Computed values

Formula; Symmetry; System; Theory; Remark; Result
hexagonal GaN; -; magnesium-beryllium pair (Mg(Ga)–Be(Ga)), net magnetization 1 μB (q = -1), 0 μB (q = -2); r2SCAN; "the pair isn't bound at some charges; such energies were too low in their lab check"; "vertical photoluminescence energy for electron capture at charge -1 1.53 eV; optical ionization energy (vertical) for hole detrapping from charge -1 0.83 eV"
bare CoSi2(111), ending in a Si-Co-Si trilayer; -; "surface Si atom (bonded to 3 Co and 2 Si, and to I and Hf of the adsorbate; level with the adsorbate-free surface's top heavy atom; one of 2 alike) beside reacted HfI4 (split into HfI3 (on Co and Si) and I (on Co and Si)), coverage 0.91 per nm²"; r2SCAN on r2SCAN+rVV10 geometries; other products may be lower; "Si Bader charge (ground state) 0.41 e; Bader charge of Si with the core hole (hole charge included) -0.46 e"
ZB InP; -; vacancy-carbon pair (V(P)–C(P)), charge +1, spin 1/2, about Cs symmetry, nucleus: P with 4 In at 2.53 to 2.58 Å, 2.53 Å from the atom with the most spin; HSE06; "this charge is never the stable one; the isotropic part lacks core polarization"; "isotropic hfcc a(³¹P) 30.3 MHz; b(³¹P) (A∥ = a + 2b) 13.3 MHz"
one-layer AgSbP2S6 sheet adopting the CuInP2S6 structure; -; nonpolar reference, at the polar phase's lattice; LDA; not checked against measurements; energy difference ΔE vs. the polar structure 14.93 meV per 10-atom cell
amorphous SiO2 with 1.4 free OH per nm²; -; etch step (*O)3SiF + HF(g) + NH3(g) → (*O)2SiF2 + *OH + NH3(g) (HF breaking the Si-O back bond, with NH3 as the proton's relay), at the Si that starts bonded to F at 1.58, O at 1.62, O at 1.64 and O at 1.66 Å, whose 1.66 Å bond breaks, 1.45 nm² cell; r2SCAN+rVV10; "not checked against measurements; one patch of a glass that a learned potential made; one site of one small amorphous model; other bonds change too; the surface is metastable, as it has a lower form"; "reaction energy ΔEr (free reactants → free products) -1.96 eV; E_des of the gaseous product 0.61 eV"
gaseous BCl2(NEt2); -; name: dichloro(diethylamino)borane; CCSD(T)//ωB97X-D3(BJ); "not checked against measurements; the ion is at best metastable; a dipole-bound anion wouldn't show in this basis"; adiabatic EA -0.69 eV
HfZrO4; Pc; W on Hf's site next to interstitial O, polar orthorhombic phase, Hf and Zr in alternate (001) planes, charge -1, spin 1/2, about C1 symmetry, nucleus: O with 1 W at 2.10 Å, 2 Zr at 2.22 to 2.38 Å and 1 Hf at 2.31 Å, 2.1 Å from the atom with the most spin; PBEsol on HSE06 geometries; the sign means little, as η is near 1; ¹⁷O quadrupole coupling constant 1.43 MHz
Ru(0001) (clean surface); -; ordered monolayer of C6H6O (R-OH → RO* + ½ H2, R = phenyl), packing density 3.97 molecules/nm², 2 per supercell; r2SCAN+rVV10 on rev-vdW-DF2 geometries; not checked against measurements; Φ_bare 5.18 eV
reaction AlH(dmap)* → Al(dmap)* + H* on Al/Cu-terminated η2-CuAl(001) (axes b < c < a); -; dmap: 1-dimethylamino-2-propoxide; RPBE//rev-vdW-DF2; this method puts whole depositions too far uphill; ΔrE for separately adsorbed species 0.20 eV
ZrO2(-111) (monoclinic, hydroxylated, bridging OH at 4.5 nm⁻²); -; "surface O atom (bonded to H and Zr, and to Si of the adsorbate; 0.9 Å above the adsorbate-free surface's top heavy atom) beside intact adsorbed Si(nPr)Cl3, adsorbed at a surface density of 0.75 × 10¹⁴ per cm²"; PBEsol ΔSCF on r2SCAN+rVV10 geometries; "its lab check passed, but had no case like this; partly dissociated, with a bond stretched by over 18%; at best metastable, as a reacted form is lower; a bond of the surface opens"; "O 1s binding energy (referenced to the vacuum level of the adsorbate-free surface, calibrated to one measured line) 537.20 eV; ΔEB(O 1s) relative to the substrate line 2.37 eV"
WSi2; I4/mmm; interstitial Cl, most stable site, Cl next to 2 W and 6 Si; r2SCAN; rough, from a coarse k-mesh; relaxation volume 25.2 Å3
fully strained Al0.25Ga0.75N epilayer on GaN(0001); -; "Ga atom (bonded to 4 N at 1.93 to 1.96 Å; 2.4 Å from the defect's centre; 3.5 Å into the GaN from the interface at the Ga face (0001) of GaN) at interstitial H (charge +1; 5.0 Å into the GaN from the interface at the Ga face (0001) of GaN) in a stack"; r2SCAN ΔSCF on HSE06 geometries; "atoms' shifts narrowly missed their lab check; one small model of the interface; the alloy is an ordered stand-in"; Ga 2p chemical shift relative to the same atom in the absence of the defect 0.40 eV
Ga-Zn-O in the amorphous phase (Ga:Zn at. ratio 2:1); -; "O atom (bonded to 2 Ga and 1 Zn; 2.92 Å from the defect) at interstitial H (charge -1; as H on metal; nearest metals Ga at 1.6 Å, Zn at 1.9 Å, Ga at 3.0 Å, Ga at 3.3 Å and Ga at 3.6 Å)"; LAK on r2SCAN geometries; "such values missed their lab check; a learned potential made the glass; usually not the lowest form at this charge; includes a lasting rearrangement of the glass"; ¹⁷O quadrupole coupling C_Q (eQV_zz/h) 4.91 MHz
Ni3Si; Pm-3m, no. 221; interstitial niobium (Nb(i)); RPBE on r2SCAN geometries; "not checked against measurements; a lower, disordered structure isn't counted; it pushes an atom of Ni off its site"; Nb defect formation energy (reference: elemental bulk Nb) 3.56 eV
the second intermediate in the aqueous cleavage of the Ge-O bond of GeF3-OSi(OH)3 (a cluster model of a silicate of Ge) by H2O2 (keeping its O-O bond); -; "3 further explicit waters, etchant at 1 mol/L, associative path; at this point: adduct"; ωB97M-V/SMD//B3LYP-D4; -; "Wiberg bond index of the Ge–O bond to the leaving group 0.63; intrinsic atomic orbital partial charge on the central germanium atom 1.83 e; IAO atomic charge on the departing O atom -1.00 e"
amorphous In-Ta oxide (In:Ta = 5:1); -; -; HSE06; "a learned potential made the glass; not checked against measurements"; "atomic contribution of In to the valence-band edge state 4 %; atomic contribution of Ta to the valence-band edge state 0 %; atomic contribution of O to the valence-band edge state 95 %"
2H-AlN; -; cobalt substitutional on aluminum (Co(Al)), charge -2, spin 1, about C1 symmetry, nucleus: Al with 4 N at 1.81 to 1.94 Å, 3.01 Å from the atom with the most spin; r2SCAN on HSE06 geometries; the isotropic part lacks core polarization; "²⁷Al isotropic hyperfine coupling constant 2.14 MHz; ²⁷Al dipolar hyperfine coupling b (A∥ = a_iso + 2b) 0.81 MHz"
a bilayer of MoSiGeN4 (N-Si-N-Mo-N-Ge-N from the bottom) on MoSiGeN4 (N-Ge-N-Mo-N-Si-N from the bottom) in AbBcBbA BcCaCcB stacking; -; sites lettered from the bottom, anions in capitals; LDA; not checked against measurements; "perpendicular distance between facing atomic planes of neighbouring layers 2.977 Å; electrostatic potential offset between vacuum plateaus (top minus bottom) 170.2 mV; interlayer shear mode (SM) frequency for rigid layers 16.4 cm^-1; LB mode frequency (rigid-layer approximation) 26.2 cm^-1; atom-averaged electrostatic potential of the upper layer minus that of the lower layer 166.1 mV"
reaction Al(N(CH3)2)3* + Ni(tmeda)Cl2* → Al(N(CH3)2)3Cl* + Ni(tmeda)Cl* on Al-terminated Ni2Al3(10-11); -; tmeda: tetramethylethylenediamine; r2SCAN+rVV10//rev-vdW-DF2; this method puts whole depositions too far uphill; ΔrE for separately adsorbed species -0.35 eV
GB diffusion of In in the Σ5 (310)[001] symmetric tilt GB of fcc Rh; -; -; RPBE; "the same calculation in r2SCAN missed its lab check; may depend on the cell's width"; "migration activation energy Em of interstitial(cy) In parallel to [001] 0.98 eV; migration activation energy Em of interstitial(cy) In parallel to [1-30] 1.22 eV"
C; Fd-3m; As on C's site next to Mg on C's site, charge -1, atom: As with 3 C at 1.82 Å and 1 Mg at 2.16 Å, part of the defect; HSE06 ΔSCF on r2SCAN geometries; "such values missed their lab check; one k-point can split like atoms by about 0.3 eV"; As 3d binding energy minus that of arsenic substituting for carbon in charge state +1 -4.31 eV
β-Ga2O3 (C2/m) with I on 5.56% of the O sites (3.2×10²¹ cm⁻³); -; periodic array of neutral dopants, site beside 3 Ga (1 of them tetrahedral), at the undoped r2SCAN lattice, no spin-orbit coupling; TASK on r2SCAN geometries; not checked against measurements; "EC(doped) − EC(undoped) with the host cores aligned -0.103 eV; unfolded spectral weight of the conduction band minimum 83 %; I-projected weight of the conduction-band edge 2.1 %"
MgZn3Se4; P-43m; B on Zn's site, an ordered alloy, with the pure elements as reservoirs; rev-vdW-DF2 with HSE06 band edges; not checked against measurements; "defect formation enthalpy with the Fermi energy at midgap 2.17 eV; favoured charge state with the Fermi energy at the middle of the band gap 1 e"
bixbyite In2O3; -; nitrogen-gallium pair (N(O)–Ga(In)), charge +3, spin 1, on the In site with 6 O at a mean 2.19 Å, about C1 symmetry, nucleus: O with 1 Ga at 1.97 Å and 3 In at 2.19 to 2.24 Å, 2.99 Å from the atom with the most spin; PBEsol on HSE06 geometries; the ground state is unsure; "¹⁷O Fermi contact term -3.78 MHz; ¹⁷O anisotropic HFCC A_aniso (A∥ = A_iso + 2A_aniso) -2.80 MHz; ¹⁷O quadrupole coupling constant -2.16 MHz; Voronoi spin population of the atom 0.035 electrons"
(100) surface of TiN, initially bare, where 1.4 N per nm² are each replaced by 3 F; -; recoil ejection of TiF from the surface, one trajectory at 0 K in a 0.71 nm² cell, TiF recoiling as a unit along the outward normal with 8.397 eV, having 4 Ti-N and 1 Ti-F bonds to the surface and its Ti 1.79 Å under the highest atom; r2SCAN molecular dynamics; -; "atomic-sphere magnetic moment of the TiF group at t = 120.68 fs 1.92 Bohr magnetons; atomic-sphere magnetic moment of the TiF group at t = 151.56 fs 1.96 Bohr magnetons"
Ga-Zn-O in the amorphous phase (Ga:Zn at. ratio 5:1); -; "O atom (bonded to 3 Ga; 2.63 Å from the defect) at an O vacancy holding one H (charge +1; as H on metal; the missing O was bonded to 3 Ga; nearest metals Ga at 1.8 Å, Ga at 2.1 Å, Ga at 2.9 Å, Ga at 3.1 Å and Ga at 3.7 Å)"; HSE06 on r2SCAN geometries; "such values missed their lab check; a learned potential made the glass; includes a lasting rearrangement of the glass"; ¹⁷O quadrupole coupling C_Q (eQV_zz/h) 5.89 MHz
Mn at the coincidence interface of Mo(110) with N-terminated wurtzite AlN(000-1); -; substituting on the most compressed Mo site, one solute atom per 0.84 nm², matched at 6:5 surface cells, rotated by 19.5°, AlN strained by 1.4% and -0.6%; r2SCAN; "not checked against measurements; an idealized interface, with no sites tried inside the AlN"; solute binding energy relative to a substitutional site in bulk Mo, negative if bound -0.49 eV
Pb(C10H12N2O8)²⁻ ion in water solution; -; "roughly trigonal prismatic, singlet, ligand bound by 2 amine N and 4 carboxyl O; ligand, in any protonation state: ethylenediaminetetraacetate"; B3LYP-D4/C-PCM with no outer waters; -; "ZPE 617.8 kJ mol⁻¹; number of atoms directly bonded to the lead atom 6"
a-InGaZnO4 (6.9 OH/nm²); -; band of the O-H stretch of weakly hydrogen-bonded OH bonded to two Zn (one mode per cell) at the reacting site before the step O-SiH3* + H2O → O-SiH2(OH)* + H2 (earlier: SiH3(NiPr2) binds at O-H and loses NiPr2 as HNiPr2), cell area 1.2 nm²; PBEsol; one small patch, and a learned potential made the glass; average length of the bonds undergoing the stretching vibration 0.985 Å
antiparallel bilayer of CdCl2 with its top layer displaced by 1/6 of the long cell diagonal from AbC CbA stacking; -; sites lettered from the bottom, anions in capitals, AbC AcB is at 1/3; r2SCAN+rVV10; not checked against measurements; "relative energy ΔE (reference: AbC AcB stacking) 39.57 meV per unit cell; perpendicular distance between facing atomic planes of neighbouring layers 3.381 Å; electrostatic potential offset between vacuum plateaus (top minus bottom) -2.9 mV"
thermal MoF6/Si2Cl6/H2 ALD of MoSi2 on tetragonal MoSi2(110) with Mo/Si termination; -; doses: 10 Pa for 2 s then 100 Pa for 10 s then 100 Pa for 10 s, with 5 s purges; a mean-field microkinetic model on r2SCAN+rVV10//rev-vdW-DF2 (worse than guessing on published processes); "this model missed its lab check; some by-products' volatility is assumed; saturation is unsure, as dense layers rebuild the surface; no growth of MoSi2; that may be false, as this functional puts deposition too far uphill; the amount may depend on the film's assumed reach"; "net GPC (Mo, 100 °C) 0.00 atoms/nm²; net GPC (Si, 100 °C) 0.00 atoms/nm²; net GPC (Mo, 200 °C) 0.00 atoms/nm²; net GPC (Si, 200 °C) 0.00 atoms/nm²"
Ge-O bond breaking by H3PO4(aq) in GeO2 modeled as a Ge(OH)3-OGe(OH)3 cluster; -; 1 extra explicit H2O, etchant concentration 1 mol/L, stepwise via adduct; ωB97M-V/SMD//B3LYP-D4; this method missed its lab check; "ΔE‡_elec(gas) contribution to ΔG‡ (25 °C) 38.1 kJ mol⁻¹; contribution of implicit solvation to the free energy of activation at 25 °C 10.9 kJ mol⁻¹; contribution of the zero-point energy change to the free energy of activation at 25 °C -9.5 kJ mol⁻¹; thermal enthalpy term ΔH‡_therm of the Gibbs energy of activation at 25 °C -0.2 kJ mol⁻¹; entropic contribution (−TΔS‡) to the Gibbs free energy of activation at 25 °C 1.0 kJ mol⁻¹"